First-principles data

SrCaS2 in P4/nmm
functional: HSE06
theoretical Eg^dir: 3.42 eV